Benchmark for BaFe4As12 skutterudite

Band gap. Calculations give 0.00 eV with r2SCAN. Experiment gives 0 eV (filled skutterudite, a metal, no gap).